Computed values

crystal  space group  case  method  remark  result
TaWCN  Pmm2  +1% biaxial strain in the (001) plane  TPSS  -  N(E) within ~0.2 eV of EF 0.073 states/eV per atom
orthorhombic Cd2SnSe2Te  Imm2, No. 44  -  r2SCAN+rVV10  -  N(E) within ~0.2 eV of EF 0.181 states/eV per atom
trigonal Cu2GaAl2  P3m1, No. 156  -  LDA (VWN)  -  N(E) within ~0.2 eV of EF 0.319 states/eV per atom
BiInO2Se  I4mm  -  WC  -  N(E) within ~0.2 eV of EF 0.181 states/eV per atom
V2SbPSe6  -  freestanding sheet  revPBE  -  N(E) within ~0.2 eV of EF 0.782 states/eV per atom; spin polarisation in the vicinity of the Fermi level 99.53 %; maximum atom-resolved spin moment 1.866 μB
rhombohedral ordered Si0.5Sn0.5  R-3m, No. 166  -  LDA  -  N(E) within ~0.2 eV of EF 0.164 states/eV per atom
L21 FeNi2Si  -  -  LAK  -  N(E) within ~0.2 eV of EF 0.517 states/eV per atom; mean Fermi speed 4.861 10⁵ m/s; spin polarisation in the vicinity of the Fermi level -32.54 %; maximum atom-resolved spin moment 3.112 μB
tetragonal CuSn4  I4/mmm, No. 139  -  LAK  -  N(E) within ~0.2 eV of EF 0.406 states/eV per atom
rhombohedral AuScTe2  R3m, No. 160  -  PBE  -  N(E) within ~0.2 eV of EF 0.432 states/eV per atom; mean Fermi speed 2.374 10⁵ m/s; Hill-averaged shear modulus GH 4.61 GPa; isotropic Young's modulus in the Voigt–Reuss–Hill (VRH) scheme 12.17 GPa; elastic stiffness coefficient c11 38.20 GPa; elastic stiffness coefficient c12 23.18 GPa
BaNi2PAs  I4mm  -  PBEsol  -  N(E) within ~0.2 eV of EF 0.739 states/eV per atom
hexagonal LaZn5  P6/mmm, No. 191  -  PBE  -  N(E) within ~0.2 eV of EF 0.397 states/eV per atom
tetragonal ScTiN2  P4/mmm, No. 123  -  PBEsol  -  N(E) within ~0.2 eV of EF 0.287 states/eV per atom; mean Fermi speed 6.619 10⁵ m/s
rhombohedral ordered Sn0.125Ge0.75Si0.125  R3m, No. 160  +1% biaxial strain in the (11-20) plane  WC  -  N(E) within ~0.2 eV of EF 0.036 states/eV per atom; energy relative to the unstrained structure 2.204 meV/atom; mean in-plane stress σ∥ (positive = tensile) 1.341 GPa
CaHgBiF  P4/nmm  -  optB88-vdW  -  N(E) within ~0.2 eV of EF 0.114 states/eV per atom
trigonal Sn4Si3C  P3m1, No. 156  -  PBE  -  N(E) within ~0.2 eV of EF 0.095 states/eV per atom
rhombohedral ordered Zr0.2Ti0.4Hf0.4N  R3m, No. 160  on the lattice of ZrTi2Nb2N5  AM05  -  N(E) within ~0.2 eV of EF 0.336 states/eV per atom
trigonal ScGe2InTe5  P3m1, No. 156  -  PBE  doubtful  N(E) within ~0.2 eV of EF 0.125 states/eV per atom
rhombohedral ZrNbC2  R-3m, No. 166  -  PBEsol  -  N(E) within ~0.2 eV of EF 0.315 states/eV per atom; mean Fermi speed 6.316 10⁵ m/s
hexagonal ScNbN2I2  P-6m2, No. 187  -  rev-vdW-DF2  doubtful: the average over energy may be far from the value at the Fermi level itself, and can even change the other way  N(E) within ~0.2 eV of EF 0.674 states/eV per atom
tetragonal NdAlSi  I41md, No. 109  +1.5% biaxial strain in the (001) plane  PBE  -  N(E) within ~0.2 eV of EF 1.350 states/eV per atom; spin polarisation in the vicinity of the Fermi level 75.95 %; maximum atom-resolved spin moment 3.065 μB; energy relative to the unstrained structure 3.626 meV/atom; mean in-plane stress σ∥ (positive = tensile) 1.867 GPa
monoclinic Au3CuSn4  C2/m, No. 12  +2% biaxial strain in the (001) plane  r2SCAN  -  N(E) within ~0.2 eV of EF 0.325 states/eV per atom; energy relative to the unstrained structure 5.846 meV/atom; mean in-plane stress σ∥ (positive = tensile) 2.124 GPa
cubic La3Tl  Pm-3m, No. 221  -  PBE  -  N(E) within ~0.2 eV of EF 1.494 states/eV per atom; mean Fermi speed 2.751 10⁵ m/s
monoclinic PtAgCu2  P2/m, No. 10  +2% biaxial strain in the (001) plane  LAK  -  N(E) within ~0.2 eV of EF 0.290 states/eV per atom; mean Fermi speed 8.507 10⁵ m/s
WTe2 (tungsten ditelluride)  -  freestanding sheet  PBE  -  N(E) within ~0.2 eV of EF 0.166 states/eV per atom
trigonal VFeC  P3m1, No. 156  -  PBE  -  N(E) within ~0.2 eV of EF 0.982 states/eV per atom; mean Fermi speed 2.242 10⁵ m/s; spin polarisation in the vicinity of the Fermi level 9.84 %; maximum atom-resolved spin moment 0.898 μB
orthorhombic LaNiAl2  Cmmm, No. 65  -  vdW-DF-cx  -  N(E) within ~0.2 eV of EF 0.780 states/eV per atom
monoclinic FeRuCo2Ni2  Pm, No. 6  +1% uniaxial strain along [010]  PBE  -  N(E) within ~0.2 eV of EF 1.356 states/eV per atom; spin polarisation in the vicinity of the Fermi level -27.80 %; maximum atom-resolved spin moment 2.386 μB; energy relative to the unstrained structure 0.941 meV/atom; uniaxial tensile stress (negative in compression) 2.584 GPa
CoTi  Pm-3m  -  LAK  -  N(E) within ~0.2 eV of EF 0.497 states/eV per atom; mean Fermi speed 4.359 10⁵ m/s; spin polarisation in the vicinity of the Fermi level 69.99 %; maximum atom-resolved spin moment 1.666 μB
monoclinic TiNb2MoN4  P2/m, No. 10  -  PW91  -  N(E) within ~0.2 eV of EF 0.278 states/eV per atom
Ru3PtPdNi  Pmm2  +2% biaxial strain in the (001) plane  LDA  -  N(E) within ~0.2 eV of EF 1.555 states/eV per atom
orthorhombic Ta2W3  Fmmm, No. 69  -  r2SCAN  -  N(E) within ~0.2 eV of EF 0.561 states/eV per atom
hexagonal LuAl5  P6/mmm, No. 191  -  PBEsol  -  N(E) within ~0.2 eV of EF 0.553 states/eV per atom